DFT results

## Zr2Mo2C3 (R3m)
DFT (PBEsol) results
DOS within ~0.2 eV of E_F: 0.588 states/eV per atom
G_H: 40.08 GPa
modulus of elasticity (Hill average): 113.6 GPa
elastic constant C11: 371.1 GPa
elastic constant C12: 118.2 GPa
elastic constant C13: 177.0 GPa

## Ga3Al5Sb8 (R3m)
DFT (PBEsol) results
G_H: 29.85 GPa
modulus of elasticity (Hill average): 75.39 GPa
elastic constant C11: 97.94 GPa
elastic constant C12: 33.22 GPa